Computed values

HfTi3O8 (I-42m, No. 121) was studied in PBE+U (remark: doubtful: it includes the strain energy of another functional's geometry), where its energy of mixing from HfO2 and TiO2 in the P42/nmc structure equals -10.71 meV/atom.